Task: estimate the HISS result for a threefold-coordinated C atom (Si_3≡C•) near the interface of SiO2 on polar 4H-SiC faces (0.8 Å into the 4H-SiC from interface 2, the C face, (000-1), of 4H-SiC against SiO2, total charge 0, reaction: C-H + HCl → C-Cl + H2) (remark: one path at one site in one model; the reactants have a lower arrangement; not checked against measurements).
Answer: E_rel of the initial state (ref. charge-neutral passivated site alone and free HCl) 0.58 eV

Task: estimate the DFT-HSE06 result for an As dangling bond (backed by one Al, one Ga and one In) near the interface of Al2O3 on As-terminated In0.5Ga0.5As(001) (1.0 Å into the In0.5Ga0.5As from interface 2, the lower As-terminated (001) face of In0.5Ga0.5As against Al2O3, total charge 0, reaction: As-H + HCl → As-Cl + H2) (remark: one path at one site in one model; an end point may not be fully relaxed; not checked against measurements).
Answer: E_rel of the initial state (ref. charge-neutral passivated site alone and free HCl) 1.56 eV and asymptotic reaction energy (separated reactants to separated products) 0.43 eV